Calculated properties

r²SCAN run on LaNiRuGe2 in I-4m2, (100) surface, 6.1 Å film finished: electronic density of states near the Fermi level (within about 0.2 eV) = 0.470 states/eV per atom
r²SCAN run on Ba₄AlIn₃Sn₄H₄ in P3m1 finished: cell volume per atom = 26.2 Å^3/atom
rMS-RPBEl run on MoMnFeGa in F-43m, substitutional germanium impurity at the gallium site, on 1 of 8 sublattice sites (remark: doubtful: it includes the strain energy of another functional's geometry) finished: substitutional energy = 0.04 eV
r²SCAN run on YZr₂N₃(11-20) surface in P-3m1, thickness t = 9.8 Å finished: specific surface energy = 2.63 J/m^2
r²SCAN run on Ti3TaNb2Ge4 in Amm2 finished: cell volume per atom = 16.3 Å^3/atom
r²SCAN run on SrMg2Rh2 in I4/mmm finished: cell parameter a = 4.347 Å, c = 11.11 Å
r²SCAN run on Zr₂Pt₂AlBi(110) surface in I-42d, thickness t = 8.9 Å finished: specific surface energy = 1.71 J/m^2
r²SCAN+rVV10 run on MoFe₄ in I4/m (remark: doubtful) finished: electronic density of states near the Fermi level (within about 0.2 eV) = 0.528 states/eV per atom, spin polarization around the Fermi energy = 8.17 %, largest single-site spin moment (m_max) = 2.575 μ_B
SevenNet-l3i5 (machine-learned potential) run on Pd7Ag2 in P-31m finished: heat of formation = -0.04 eV/atom
LDA run on Ta₄SeS₁₁ in Pm finished: electronic density of states near the Fermi level (within about 0.4 eV) = 0.180 states/eV per atom
PET-OMat-S (machine-learned potential) run on Pt₅NiGeSi₂ in Amm2 finished: heat of formation = -0.50 eV/atom
r²SCAN+SOC run on Sc4Ir7Ge6 in Im-3m, Ga substituting for Ge, 1 in 12 finished: electronic density of states near the Fermi level (within about 0.4 eV) = 0.402 states/eV per atom
GGA-PBEsol run on CaIrFeGe2 in I-4m2, Cu substituting for Fe, 1 in 5 finished: electronic density of states near the Fermi level (within about 0.4 eV) = 0.621 states/eV per atom, M_tot per cell = 0.000 μ_B, largest single-site spin moment (m_max) = 0.000 μ_B
r²SCAN run on Ti₃Au₅(110) surface in P4/mmm, thickness t = 4.8 Å finished: total magnetic moment per atom = 0.53 μ_B/atom
BEEF-vdW run on In₃AlAsSb₃ in P3m1, substitutional sulfur impurity at the arsenic site, on 1 of 4 sublattice sites finished: electronic density of states near the Fermi level (within about 0.4 eV) = 0.126 states/eV per atom
r²SCAN run on RbCuO in I4/mmm, Ba substituting for Rb, 1 in 12 finished: cell parameter a = 9.465 Å, c = 5.821 Å, avg. dopant–NN distance (4 neighbors) = 2.665 Å, ΔV_atom/V_atom = -0.266 %
N12 run on ilmenite-type nickel titanate, substitutional manganese impurity at the titanium site, 7.14% Mn substitution (remark: not the ground state; doubtful) finished: M_tot per cell = 27 μ_B, largest single-site spin moment (m_max) = 1.475 μ_B
r²SCAN run on Y₃Cu₄Zn₂(110) surface in C2/m, thickness t = 11.6 Å finished: specific surface energy = 1.34 J/m^2
rVV10+SOC run on ErHCl in R-3m, 2D sheet, 1-layer finished: work function Φ = 4.55 eV
r²SCAN run on Nb4Pt in C2/m, (100) surface, 13.2 Å film finished: electronic density of states near the Fermi level (within about 0.2 eV) = 1.016 states/eV per atom
PET-OMAD-S (machine-learned potential) run on CsRbAuCl in R3m finished: arithmetic mean of the Voigt and Reuss shear moduli = 5.61 GPa, Young's modulus E in the Hill approximation = 14.66 GPa, elastic stiffness coefficient c11 = 19.35 GPa, elastic stiffness coefficient c12 = 6.63 GPa, elastic stiffness coefficient c13 = 10.88 GPa, elastic stiffness coefficient c33 = 19.75 GPa
r²SCAN run on AgCu₂SbTe₄ in I-42m finished: cell parameter a = 6.223 Å, c = 12.21 Å
HSE run on MgScPt in Pnma, (001) surface, 4.1 Å film (remark: doubtful) finished: electronic density of states near the Fermi level (within about 0.2 eV) = 0.474 states/eV per atom
TM run on SbP₅ in Cm, neutral phosphorus vacancy (site 2 of 5), 60-atom supercell, Sb-rich conditions (remark: doubtful: it includes the strain energy of another functional's geometry) finished: defect formation energy = 1.27 eV
r²SCAN run on Ti₂In₂N(11-20) surface in R-3m, thickness t = 10.9 Å finished: specific surface energy = 1.31 J/m^2
PBEsol+D3(BJ) run on Mg₂Cd₃STe₄(100) surface in Imm2, thickness t = 4.5 Å finished: calculated E_gap = 2.70 eV
r²SCAN+rVV10 run on Cu₁₁Sb₃ in Pm, substitutional palladium impurity at the copper site (site 6 of 6), on 1 of 22 sublattice sites (remark: doubtful: it includes the strain energy of another functional's geometry) finished: substitutional energy = -0.70 eV
MS0 run on ThCr2Si2-type SrRh₂As₂, substitutional lead impurity at the arsenic site, on 1 of 10 sublattice sites finished: electronic density of states near the Fermi level (within about 0.4 eV) = 0.535 states/eV per atom
TM run on V in Fd-3m finished: electronic density of states near the Fermi level (within about 0.2 eV) = 1.490 states/eV per atom
HSE run on Sc₆N₅ in C2/m finished: electronic density of states near the Fermi level (within about 0.4 eV) = 0.172 states/eV per atom
HSE run on In4GaBAs6 in P1, neutral Ga-on-In antisite (site 4 of 4), 36-atom cell finished: calculated width of the largest electronic gap close to EF = 0.347 eV, calculated occupied-unoccupied gap = 0.347 eV
PET-MAD-S 1.6 (machine-learned potential) run on CdZn₃S₂Te₂ in P3m1 finished: heat of formation = -0.71 eV/atom